DFT results

| Formula | Case | Functional | Remark | Result |
|---|---|---|---|---|
| bare ruthenium(0001) | reaction Ru(tmm)(CO)3 → C7H5O3Ru* + H* (by C-H scission; Ru(tmm)(CO)3 = tricarbonyl(trimethylenemethane)ruthenium) at a full inhibitor layer of benzoic acid (bound by PhCOOH → C7H5O2* + ½ H2; 1.9 per nm²), 1.57 nm² supercell, gas pressure 10 Pa | transition-state theory on r²SCAN+rVV10 | not checked against measurements; the inhibitors move aside, over an unknown barrier; with estimated vibrations | log10(ν / s⁻¹) of the reaction out of the adsorbed state at 250 °C 12.5; log10[k(250 °C)/s⁻¹] for the adsorbed precursor state reacting -4.6 |
| amorphous Al2O3 with 7.2 OH/nm² | reaction SiPh(OMe)3 → SiPh(OMe)2* + OMe* (with one of the surface's OH pulled off it and onto the Si, so that the unit has no bond to the surface; SiPh(OMe)3 = trimethoxy(phenyl)silane), 2.22 nm² supercell, gas pressure 10 Pa | transition-state theory on r²SCAN+rVV10 | this method missed its lab check on sticking probabilities; a higher saddle may lie on the way; one patch of a glass that a learned potential made; the slab has a lower form; with estimated vibrations | log10(ν / s⁻¹) of the reaction out of the adsorbed state at 250 °C 13.1; log10[k(250 °C)/s⁻¹] for the adsorbed precursor state reacting 2.2 |
| a-HfO2:OH (6.7 per nm²) with Ru(chd)(CO)2* from the Ru(chd)(CO)3 → Ru(chd)(CO)2* + CO step | reaction Ru(chd)(CO)2* + H2 → Ru(chd)(CO)(H2)* + CO, 1.19 nm² supercell, gas pressure 10 Pa | transition-state theory on r²SCAN+rVV10 | not checked against measurements; one patch of a glass that a learned potential made; with estimated vibrations | log10(ν / s⁻¹) of the reaction out of the adsorbed state at 250 °C 12.1; log10[k(250 °C)/s⁻¹] for the adsorbed precursor state reacting -2.6 |
| bare copper(111) | reaction [C6H6N]* + NiCp2 → C5H5* + [C6H6N]Ni(C5H5) (NiCp2 = bis(cyclopentadienyl)nickel) at a full inhibitor layer of aniline (bound by aniline → C6H6N* + ½ H2; 5.4 per nm²), less one molecule per cell,, 1.48 nm² supercell, gas pressure 10 Pa | transition-state theory on r²SCAN+rVV10 | not checked against measurements; a higher saddle may lie on the way; a lower path may exist; an inhibitor lifts off the surface, over an unknown barrier; from a constrained structure, not a true saddle; with estimated vibrations | log10(ν / s⁻¹) of the reaction out of the adsorbed state at 250 °C 13.1; log10[k(250 °C)/s⁻¹] for the adsorbed precursor state reacting -16.9 |
| disordered RuO2 layer on Ru(0001), with 3.8 OH per nm² (a model of ruthenium's native oxide) | reaction HfCp2Cl2 → Hf(C5H5)Cl2* + C5H5* (with further changes of bonds; HfCp2Cl2 = dichlorobis(cyclopentadienyl)hafnium), 1.57 nm² cell, gas at 10 Pa | transition-state theory on r²SCAN+rVV10 | this method missed its lab check on sticking probabilities; a lower path may exist; includes a rearrangement of the surface; one patch of a glass that a learned potential made; other bonds change too; with estimated vibrations | log10(ν / s⁻¹) of the reaction out of the adsorbed state at 250 °C 13.1; log10[k(250 °C)/s⁻¹] for the adsorbed precursor state reacting 4.7 |
| amorphous SiO2 with 4.1 OH/nm² | reaction O-H* + SiH2I2 → O-SiHI2* + H2 at a full inhibitor layer of (dimethylamino)trimethylsilane (bound by SiMe3(NMe2) + H* → SiC3H9* + C2H7N; 2.8 per nm²), 1.45 nm² supercell, gas pressure 10 Pa | transition-state theory on r²SCAN+rVV10 | not checked against measurements; one patch of a glass that a learned potential made; the slab has a lower form; with estimated vibrations | log10(ν / s⁻¹) of the reaction out of the adsorbed state at 400 °C 12.0; log10[k(400 °C)/s⁻¹] for the adsorbed precursor state reacting -3.9 |
| bare molybdenum(110) | reaction MoO2Cl2 → MoO2Cl2* (between the inhibitors) at a full inhibitor layer of butanethiol (bound by BuSH → C4H9S* + ½ H2; 5.9 per nm²), less one molecule per cell,, 1.54 nm² supercell, gas pressure 10 Pa | transition-state theory on r²SCAN+rVV10 | not checked against measurements; from a constrained structure, not a true saddle; the adsorbed precursor is ionized, so this holds only at about one per cell; the top may be a constrained point on the way into the layer; with estimated vibrations | log10(ν / s⁻¹) of the reaction out of the adsorbed state at 400 °C 12.2; log10[k(400 °C)/s⁻¹] for the adsorbed precursor state reacting 8.4 |
| TiN(100) (clean surface) | reaction Ru(chd)(CO)3 → C9H7O3Ru* + H* (by C-H scission, on the surface's metal atoms; Ru(chd)(CO)3 = tricarbonyl(1,3-cyclohexadiene)ruthenium) at a full inhibitor layer of aniline (bound by aniline → C6H6N* + ½ H2; 4.5 per nm²), 1.78 nm² supercell, gas pressure 10 Pa | transition-state theory on r²SCAN+rVV10 | not checked against measurements; from a constrained structure, not a true saddle; with estimated vibrations | log10(ν / s⁻¹) of the reaction out of the adsorbed state at 250 °C 12.3; log10[k(250 °C)/s⁻¹] for the adsorbed precursor state reacting -33.2 |
| a-Si3N4 with 4.3 NH2/nm² and 4.3 NH/nm² | reaction [C6H12BO2]* + Ru(tmm)(CO)3 → [C6H12BO2]Ru(tmm)(CO)2* + CO (Ru(tmm)(CO)3 = tricarbonyl(trimethylenemethane)ruthenium) at a full inhibitor layer of pinacolborane (bound by HBpin + H* → BC6H12O2* + H2; 1.7 per nm²), less one molecule per cell,, 1.16 nm² supercell, gas pressure 10 Pa | transition-state theory on r²SCAN+rVV10 | not checked against measurements; its edge-sharing tetrahedra may be unusually reactive; one patch of a glass that a learned potential made; the slab has a lower form; with estimated vibrations | log10(ν / s⁻¹) of the reaction out of the adsorbed state at 250 °C 13.6; log10[k(250 °C)/s⁻¹] for the adsorbed precursor state reacting -6.0 |
| bare NiAl(110) | reaction MoO2Cl2 → MoOCl2* + O* at a full inhibitor layer of butanethiol (bound by BuSH → C4H9S* + ½ H2; 6.5 per nm²), less one molecule per cell,, 0.92 nm² cell, gas at 10 Pa | transition-state theory on r²SCAN+rVV10 | not checked against measurements; from a constrained structure, not a true saddle; the adsorbed precursor is ionized, so this holds only at about one per cell; the inhibitors move aside, over an unknown barrier; the rate leaves out the wait in a deeper state, so may be far too fast; the reference layer relaxed to a lower form; the top may be a constrained point on the way into the layer; with estimated vibrations | log10(ν / s⁻¹) of the reaction out of the adsorbed state at 400 °C 12.2; log10[k(400 °C)/s⁻¹] for the adsorbed precursor state reacting 5.6 |
| bare tungsten(110) | reaction [C2H5O]* + HfCl4 → Cl* + [C2H5O]HfCl3 at a full inhibitor layer of (3-aminopropyl)triethoxysilane (bound by APTES → SiC7H18NO2* + C2H5O*; 1.3 per nm²), 1.48 nm² supercell, gas pressure 10 Pa | transition-state theory on r²SCAN+rVV10 | not checked against measurements; the reference layer relaxed to a lower form; with estimated vibrations | log10(ν / s⁻¹) of the reaction out of the adsorbed state at 250 °C 11.3; log10[k(250 °C)/s⁻¹] for the adsorbed precursor state reacting 2.9 |
| OH-terminated wz-CoO(0001), 5.7 bridge-bonded OH per nm², a model for cobalt's native oxide | reaction O-H* + Ru(PhEt)(Et-chd) → O-Ru(PhEt)(Et-chd·H)* (Ru(PhEt)(Et-chd) = (1-ethyl-1,4-cyclohexadiene)(ethylbenzene)ruthenium), 1.40 nm² supercell, gas pressure 10 Pa | transition-state theory on r²SCAN+rVV10 | this method missed its lab check on sticking probabilities; a lower path may exist; crowded by its periodic images; with estimated vibrations | log10(ν / s⁻¹) of the reaction out of the adsorbed state at 250 °C 13.7; log10[k(250 °C)/s⁻¹] for the adsorbed precursor state reacting -0.5 |
| bare NiSi(010) surface, indexed in Pnma with b as the shortest axis | reaction Ru(EtCp)2 → C14H17Ru* + H* (by C-H scission; Ru(EtCp)2 = bis(ethylcyclopentadienyl)ruthenium), 1.13 nm² supercell, gas pressure 10 Pa | transition-state theory on r²SCAN+rVV10 | this method missed its lab check on sticking probabilities; a higher saddle may lie on the way; crowded by its periodic images; the adsorbed molecule has a nearly broken bond; the slab has a lower form; with estimated vibrations | log10(ν / s⁻¹) of the reaction out of the adsorbed state at 250 °C 13.4; log10[k(250 °C)/s⁻¹] for the adsorbed precursor state reacting 4.5 |
| bare platinum(111) | reaction Ru(tmm)(CO)3 → Ru(tmm)(CO)2* + CO* (Ru(tmm)(CO)3 = tricarbonyl(trimethylenemethane)ruthenium) at a full inhibitor layer of butylphosphonic acid (bound by BuPO3H2 → PC4H10O3* + ½ H2; 4.8 per nm²), 1.67 nm² supercell, gas pressure 10 Pa | transition-state theory on r²SCAN+rVV10 | not checked against measurements; from a constrained structure, not a true saddle; the inhibitors move aside, over an unknown barrier; with estimated vibrations | log10(ν / s⁻¹) of the reaction out of the adsorbed state at 250 °C 11.8; log10[k(250 °C)/s⁻¹] for the adsorbed precursor state reacting -14.3 |
| O-MoO2Br*-bearing amorphous WO3 surface (4.1 OH per nm², representing native WOx) formed by O-H* + MoO2Br2 → O-MoO2Br* + HBr | reaction MoO2Br* + H2 → (MoO2Br·H2)* (with its H-H bond parted), 1.46 nm² supercell, gas pressure 10 Pa | transition-state theory on r²SCAN+rVV10 | not checked against measurements; a spin crossing wasn't calculated; one patch of a glass that a learned potential made; the path was followed in a higher electronic state; with estimated vibrations | log10(ν / s⁻¹) of the reaction out of the adsorbed state at 250 °C 10.1; log10[k(250 °C)/s⁻¹] for the adsorbed precursor state reacting -6.7 |
| bare Rh(111) | reaction [C5H14NSi]* + Ru(EtCp)2 → EtCp* + [C5H14NSi]Ru(EtCp)* (Ru(EtCp)2 = bis(ethylcyclopentadienyl)ruthenium) at a full inhibitor layer of (dimethylamino)trimethylsilane (bound by SiMe3(NMe2) → SiC5H14N* + ½ H2; 2.0 per nm²), 0.99 nm² cell, gas at 10 Pa | transition-state theory on r²SCAN+rVV10 | not checked against measurements; crowded by its periodic images; from a constrained structure, not a true saddle; r2SCAN+rVV10's magnetism here may be an artefact; with estimated vibrations | log10(ν / s⁻¹) of the reaction out of the adsorbed state at 250 °C 13.0; log10[k(250 °C)/s⁻¹] for the adsorbed precursor state reacting -45.1 |
| amorphous MoO3 with 4.1 OH per nm² (a model of molybdenum's native oxide), carrying the product of O-H* + Mo(NtBu)2(NMe2)2 → O-Mo(NtBu)2(NMe2)* + HNMe2 | reaction Mo(NtBu)2(NMe2)* + H2 → MoH(NtBu)(NHtBu)(NMe2)*, 1.46 nm² supercell, gas pressure 10 Pa | transition-state theory on r²SCAN+rVV10 | not checked against measurements; from a constrained structure, not a true saddle; one patch of a glass that a learned potential made; with estimated vibrations | log10(ν / s⁻¹) of the reaction out of the adsorbed state at 250 °C 12.0; log10[k(250 °C)/s⁻¹] for the adsorbed precursor state reacting 0.5 |
| bare cubic TaN(100), distorted | reaction HfCp2Cl2 → Hf(C5H5)Cl2* + C5H5* (HfCp2Cl2 = dichlorobis(cyclopentadienyl)hafnium), 1.54 nm² cell, gas at 10 Pa | transition-state theory on r²SCAN+rVV10 | this method missed its lab check on sticking probabilities; a higher saddle may lie on the way; a structure isn't fully relaxed; its electronic state is in doubt; the ideal slab's distortion is peculiar to this cell; the saddle covers only part of the step; with estimated vibrations | log10(ν / s⁻¹) of the reaction out of the adsorbed state at 250 °C 13.0; log10[k(250 °C)/s⁻¹] for the adsorbed precursor state reacting 8.2 |
| bare W-terminated WC(0001) | reaction HfCp(NMe2)3 → Hf(C5H5)(NMe2)2* + NMe2* (HfCp(NMe2)3 = (cyclopentadienyl)tris(dimethylamido)hafnium), 0.88 nm² supercell, gas pressure 10 Pa | transition-state theory on r²SCAN+rVV10 | this method missed its lab check on sticking probabilities; crowded by its periodic images; with estimated vibrations | log10(ν / s⁻¹) of the reaction out of the adsorbed state at 250 °C 13.0; log10[k(250 °C)/s⁻¹] for the adsorbed precursor state reacting 5.2 |
| bare cobalt(0001) | reaction Mo(NtBu)2(NMe2)2 → C12H29MoN4* + H* (by C-H scission; Mo(NtBu)2(NMe2)2 = bis(tert-butylimido)bis(dimethylamido)molybdenum), 1.47 nm² supercell, gas pressure 10 Pa | transition-state theory on r²SCAN+rVV10 | this method missed its lab check on sticking probabilities; with estimated vibrations | log10(ν / s⁻¹) of the reaction out of the adsorbed state at 250 °C 12.1; log10[k(250 °C)/s⁻¹] for the adsorbed precursor state reacting 6.3 |
| Cu2O(100) with 5.6 bridging OH per nm² (a model of copper's native oxide) | reaction O-H* + MoO2(acac)2 → O-MoO(OH)(acac)2* (MoO2(acac)2 = bis(acetylacetonato)dioxomolybdenum), 1.43 nm² cell, gas at 10 Pa | transition-state theory on r²SCAN+rVV10 | this method missed its lab check on sticking probabilities; a higher saddle may lie on the way; an unconfirmed saddle; crowded by its periodic images; from a constrained structure, not a true saddle; with estimated vibrations | log10(ν / s⁻¹) of the reaction out of the adsorbed state at 250 °C 13.7; log10[k(250 °C)/s⁻¹] for the adsorbed precursor state reacting 1.7 |